α-cristobalite SiO2(101) with 4.9 single silanols per nm², reaction Co(CO)3(NO) → Co(CO)2(NO)* + CO (neutral ligand's displacement), 1.63 nm² cell / r2SCAN+rVV10 / transition-state Bader charge of the reacting O atom: -1.46 e / transition-state Bader charge of the reacting Co atom: 0.84 e / transition-state Bader charge of the reacting C atom: 1.16 e
amorphous multicomponent oxide with In, Ga and Zn cations in a mole ratio of 5:1:6, Ga atom (neighbours O at 1.85, 1.86 and 1.93 Å; H at 1.58 Å; nearest metal In at 3.05 Å; 1.58 Å from the defect) at an O vacancy holding one H (charge +1; as H on metal; the missing O was bonded to 2 In and 1 Ga; nearest metals Ga at 1.8 Å, In at 2.5 Å, In at 2.5 Å, Zn at 3.2 Å and In at 3.6 Å) / DFT-r2SCAN (remark: such values missed their lab check; a learned potential made the glass) / ⁷¹Ga quadrupolar coupling constant C_Q: -20.4 MHz / EFG asymmetry parameter η: 0.78
Ni3Si (trinickel silicide) (space group Pm-3m), Sc_Ni / optB86b-vdW on r2SCAN geometries (remark: not checked against measurements) / solution energy of Sc relative to bulk Sc and bulk Ni: 0.24 eV
a-HfO2 surface, F surface density 6.7 nm⁻², ligand transfer F* + AlCl(CH3)2 → CH3* + AlFCl(CH3), which hands CH3 to a top Hf atom (originally bonded to 5 F and 1 O), cell area 1.19 nm² / ωB97M-V//r2SCAN+rVV10 (remark: not checked against measurements; one patch of a glass that a learned potential made; the surface is metastable, as it has a lower form) / energy of the deepest well located, relative to the separated reactants: -2.19 eV / ΔE_rxn from the most strongly bound state found to the separated products: 2.50 eV
B interstitial in a-Hf41Si11N48, relaxed from the largest voids, site-averaged / RPBE on r2SCAN geometries (remark: not checked against measurements; a learned potential made the glass) / dissolution energy relative to bulk B: 0.57 eV
rhodium film growth reaction RhF6(g) + 3 HCHO(g) → Rh(s) + 3 CO(g) + 6 HF(g) / CCSD(T) with measured sublimation enthalpies / ΔrH(298 K): -10.78 eV
F⁻-induced Ga–O bond scission in the Ga2O3 model cluster GaCl2(H2O)-OGa(OH)2(H2O) in water, 3 extra explicit H2O, [etchant] = 1 M, incoming ligand coordinates to the metal first / ωB97M-V/SMD//B3LYP-D4 (remark: this method missed its lab check; includes the metal's uptake of water; the metal may hold too few waters; forms with a further bridge, which can be much lower, were left out) / E_elec(RC) rel. to isolated reactants: -87.7 kJ mol⁻¹ / electronic energy of the first saddle point (Ga–F bond formation) measured from the separated reactants: -71.4 kJ mol⁻¹ / electronic energy of the intermediate (bond intact, new non-water ligand on the metal) relative to separated reactants: -103.2 kJ mol⁻¹ / relative electronic energy of TS2 (Ga-O scission, separated reactants as zero): -82.8 kJ mol⁻¹ / electronic energy of the exit-channel complex relative to the separated-reactant asymptote: -95.9 kJ mol⁻¹
O2 on EtCp-precovered Ru(10-15) (1.8 EtCp/nm²), A = 1.69 nm² / r2SCAN+rVV10//rev-vdW-DF2 (remark: the same calculation in rev-vdW-DF2 missed its lab check on clean surfaces; an adsorbed state may be short-lived; it may split as it lands) / adsorption energy E_ads (negative = bound): -2.27 eV
Sn on In's site with added F near the interface of amorphous HfO2 on amorphous In2O3, 6.6 Å into the amorphous In2O3 from interface 1 / DFT-r2SCAN (remark: one site in one model; the passivant doesn't stay bonded at the defect; includes a wider rearrangement of the stack; not checked against measurements) / binding energy with respect to atomic F (positive = exothermic binding), q = +1 → +1: 1.91 eV / binding energy Eb referenced to an isolated F atom, positive for a bound state, for the Fermi level at the valence band maximum of amorphous In2O3: 3.50 eV / F binding energy with EF at midgap of a-In2O3 (free-atom reference, positive = bound): 2.94 eV
parallel-stacked CdI2-type ZnBr2-on-PtSe2 bilayer, AbC BcA, stacking listed bottom to top, anions in uppercase, layers strained to a common in-plane lattice constant / rev-vdW-DF2 (remark: not checked against measurements) / valence band edge Ev relative to the vacuum above the top surface: -5.730 eV / vacuum-aligned CBM (top-side vacuum reference): -4.387 eV
reaction SiH2Cl2* → SiH2Cl* + Cl* on Si-terminated IrSi(011) (axes b < a < c) precovered with 8.9 Cl per nm², A = 1.57 nm² / optB88-vdW//rev-vdW-DF2 (remark: the same calculation in rev-vdW-DF2 missed its lab check on clean surfaces' barriers; the layer rearranges into a higher form than its reference, and a lower one may exist; the clean surface's value is doubtful) / change in transition-state energy from the clean surface, with both energies relative to the gas: 1.03 eV
polar orthorhombic (Pca21) Hf0.5Zr0.5O2 with Si on 3.12% of the cation sites and Ce on 3.12% of the cation sites, 0 GPa, one Hf15Zr15SiCeO64 quasirandom supercell, spatially uniform +P to −P switching, cross-plane oxygen motion through Pbcm / DFT-r2SCAN (remark: the same calculation in r2SCAN+rVV10 missed its lab check; real films switch at far lower fields) / intrinsic coercive field for forward switching, from the steepest slope of the energy path: 25.8 MV/cm / backward intrinsic coercive field (maximum-slope estimate from the switching path): 19.3 MV/cm
the aqueous cleavage of the Si-Sb bond of SiH2(OH)-SbH2 (a cluster model of antimony-doped silicon) by acid hydrolysis with H3O⁺, 3 further explicit waters, etchant at 1 mol/L, associative path / PBE0-D3(BJ)/SMD//B3LYP-D4 (remark: this method missed its lab check; no saddle was found, so a constrained structure stands in for it; probably too high, as the hydronium must stay beside the bond) / ΔG of TS2 vs. separated reactants (Si–O formation, 25 °C): 104.9 kJ mol⁻¹
Al(EtCp)Cl2 adsorbed on Al/Ru-terminated RuAl(110) / RPBE//rev-vdW-DF2 (remark: the same calculation in rev-vdW-DF2 missed its lab check; an adsorbate's ring lies on the surface, and has nearly left its metal) / adsorption energy E_ads (negative = bound): -1.14 eV / formation energy taking Al(s), CH4(g), HCl(g) and H2(g) as the reference states: 4.77 eV
beta-trisilicon tetranitride (space group P6_3/m), Sc_Si, charge 0, spin 1/2, about Cs symmetry, nucleus: N with 3 Si at 1.71 to 1.74 Å, 2.74 Å from the atom with the most spin, mean of 2 alike / DFT-HSE06 / ¹⁴N principal hyperfine coupling constant (smallest in magnitude): -1.09 MHz / intermediate-magnitude principal value of the ¹⁴N hyperfine tensor: -1.10 MHz / largest-magnitude principal component of the nitrogen-14 hyperfine interaction: 3.19 MHz / core contribution to A_iso(¹⁴N): -1.24 MHz
pre-reactive complex for the oxidative addition reaction Co(CO)2(NO) + HBr → CoHBr(CO)2(NO) in the gas phase, multiplicity = 1 / ωB97X-D3(BJ) (remark: spin-contaminated) / entropy difference ΔS vs. free reactants (298 K, 1 bar): -124.6 J/(mol K) / net charge of the first reactant fragment from Hirshfeld population analysis: -0.21 e / absolute net spin density on the first-reactant fragment: 0.02
H_i near the Al2SiO5/GaN(0001) interface, GaN side of interface 2, 0.3 Å in, N face (000-1) against Al2SiO5, bonds to 1 N when q = +1, to 1 Si when q = -1 / DFT-r2SCAN (remark: one site in one model; one charge is only metastable; the same calculation in HSE06 missed its lab check) / Fermi level position above the GaN VBM where the stable charge state changes between +1 and -1: 2.46 eV
4H-carborundum, pair made of the carbon self-interstitial and a vanadium-for-silicon substitution, 4H polytype, charge 0, Cs symmetry, local vibrational mode: the 2nd highest of 3, an asymmetric Si-C-V stretch / RPBE at r2SCAN's lattice (remark: may lie within the host's longitudinal optical band) / vibrational frequency in the harmonic approximation: 993 1/cm
hexagonal lanthanum(III) oxide, (Hf_La + F_O) complex, charge +2, on the O site with 6 La at 2.73 Å, atom: Hf with 6 O at 2.04 to 2.20 Å, part of the defect / PBEsol ΔSCF on r2SCAN geometries (remark: such values missed their lab check, which had only other elements; the frozen core may make Hf's shifts 10 to 20% too large) / Hf 4f core-level binding energy shift relative to substitutional Hf on the La site in charge state +1: 0.16 eV
hydroxylated wurtzite ZnO(0001), with 5.6 bridging OH per nm², surface Zn atom (bonded to 4 O; 1.3 Å below the adsorbate-free surface's top heavy atom; one of 2 alike) beside the adsorbed product of the step O-H* + ZnMe2 → O-ZnMe* + CH4, coverage 0.92 per nm² / r2SCAN on r2SCAN+rVV10 geometries (remark: the slab has an unscreened polarization field; the product may have lower forms) / ground-state q_Bader(Zn): 1.27 e / Bader charge of Zn with the core hole (hole charge included): 1.82 e / CLS_max − CLS_min for Zn 2p3/2 over like atoms (initial state): 0.25 eV
beta-gallia (space group C2/m), (F_O + Ca_Ga) complex, lowest formation energy configuration for each q / DFT-HSE06 (remark: the supercell may bias an open shell's anisotropy; not checked against measurements) / (+1/0) charge transition level above the VBM at -1.5% hydrostatic volume change: 0.450 eV / (+1/0) charge transition level above the VBM at +1.5% hydrostatic volume change: 0.482 eV / (+1/0) charge transition level above the VBM at +2% biaxial strain in the (001) plane: 0.376 eV / ε(+1/0) − E_VBM under [100] uniaxial stress at -1% strain: 0.464 eV / ε(+1/0) − E_VBM under [100] uniaxial stress at +1% strain: 0.458 eV
H_i defect in amorphous In-Si oxide, cation ratio In:Si = 5:1, S6 (155-atom structural model) / r2SCAN + transition-state theory (remark: a learned potential made the glass; the activation energy is too high, to judge by measurements on In-Ga-Zn oxides) / Ea(D) of the defect (q = +1, 100–400 °C): 1.53 eV / Arrhenius pre-exponential of the diffusivity as log10(D0 in cm²/s), q = +1, T = 100–400 °C: -1.2
a-Zn2SiO4, reaction Zn-O + H2 → Zn-H + H-O of one molecule with one Zn-O bond, at the bond giving the lowest saddle point located / r2SCAN+rVV10 (remark: barely checked against measurements; a learned potential made the glass; probably about 0.2 eV too low, to judge by coupled cluster on molecules; the search is unsure in glasses with a metal; reducing the cations instead may be far more favourable; the attacked bond doesn't fully break; a higher saddle may lie on the way) / activation energy relative to the molecule's lowest-energy state next to the bond: 0.28 eV
OH-functionalized Si(111) surface with one group bonded to each top-layer Si, band of the bend of OH bonded to Hf and Si (2 modes per cell) at the reacting site after the step O-H* + HfCl4 → O-HfCl3* + HCl, simulation cell of 1.2 nm² / rev-vdW-DF2 (remark: an idealized termination; the product may have lower forms) / intensity-weighted centroid of the harmonic frequencies: 1013 1/cm
clean (001)-oriented slab of monoclinic WO3, etch step *W + *OH + HBr(g) → *W-Br + H2O(g) (HBr turning OH into H2O; once the site has reacted with 1 HBr), cell area 1.08 nm² / HSE06-D3(BJ)//r2SCAN+rVV10 (remark: not checked against measurements) / adsorption energy of the unreacted molecule (negative = exothermic): -0.59 eV / ΔE_rxn (separated reactants → separated products): 0.27 eV / energy of the adsorbed product state with respect to the separated reactants: -0.69 eV
SiH2I2* → SiHI2* + H* on the Ni-terminated δ-Ni2Si(100) surface (b < a < c setting) with 13.4 Si/nm² preadsorbed, A = 1.05 nm² / optB88-vdW//rev-vdW-DF2 (remark: the same calculation in rev-vdW-DF2 missed its lab check on clean surfaces' barriers; the surface itself rearranges) / activation energy from the adsorbed reactant: 0.53 eV / reverse Ea relative to isolated adsorbed products: 1.85 eV / transition-state energy referenced to the vapor-phase reactant: -0.21 eV
Ru-on-Si substitution at the tetragonal-MoSi2(110)/3C-SiC(111) coincidence interface, Si-terminated on the SiC side, solute on an Si site 0.6 Å from the interface, one per 0.71 nm², 4:9 cell match, 0.1° rotation, SiC strain -2% and -2.3% / DFT-r2SCAN (remark: not checked against measurements; an idealized interface, with no sites tried inside the SiC; may not be fully relaxed) / solute binding energy relative to a substitutional site in bulk MoSi2, negative if bound: -2.73 eV
gaseous InMe(NHMe), name: methyl(methylamido)indium / binary-encounter-Bethe (BEB) theory on G0W0 levels//ωB97X-D3(BJ) (remark: not checked against measurements) / electron energy at the peak of the ionisation cross section: 72 eV
exchange reaction ScBr3(g) + SiH2Cl2(g) → ScHBr2(g) + SiHBrCl2(g) / transition-state theory with Eckart tunneling on PW6B95-D3(BJ)//ωB97X-D3(BJ) (remark: not checked against measurements; in ωB97M-V at 300 °C it's limited by the products' separation, so only an upper bound) / log10 of the bimolecular rate constant in cm³/(molecule·s) at 100 °C (high-pressure limit): -27.7 / log10 of the bimolecular rate constant in cm³/(molecule·s) at 200 °C (high-pressure limit): -23.5 / log10 of the bimolecular rate constant in cm³/(molecule·s) at 300 °C (high-pressure limit): -20.7 / log10 of the bimolecular rate constant in cm³/(molecule·s) at 400 °C (high-pressure limit): -18.8
m-zirconium oxide, (N_O + Cl_O) complex, charge -1, spin 1/2, on the O site with 4 Zr at a mean 2.21 Å and the O site with 3 Zr at a mean 2.09 Å, about C1 symmetry, nucleus: Zr with 7 O at 2.06 to 2.28 Å, 3.11 Å from the atom with the most spin / PBEsol on HSE06 geometries (remark: hardly checked against measurements for such a metal; much of the isotropic part may be the PAW potential's error; the isotropic part is numerically unsure by about 3 MHz; the orbital term is left out, and may be large; the isotropic part lacks core polarization) / isotropic ⁹¹Zr HFCC: 20.2 MHz
(001) facet of SnF4, reaction SnI* + F* + SiI4(g) → SnI2* + SiFI3(g) at a top Sn atom (originally bonded to 6 F), cell area 1.65 nm² / rev-vdW-DF2//r2SCAN+rVV10 (remark: not checked against measurements; a state may be metastable) / ΔE_uptake of the ligand: -0.01 eV
HfZrO4 (hafnium zirconate) (space group Pc), (H_i + Mg_Hf) complex, total magnetic moment 1 μB for q = +2 and 0 μB for q = +1, metastable configuration at q = +1 / HISS (remark: the host also self-traps holes; such barriers missed their lab check, and real ones can be far lower) / classical barrier for hole capture at charge state +1 (configuration-coordinate diagram): 0.03 eV / nonradiative hole capture barrier in the Marcus approximation, charge state +1 before capture: 0.02 eV